Simulation summary

Calculations on a CuPt-ordered In2SbAs(11-20) slab with r2SCAN+rVV10 yield an IP of 4.86 eV.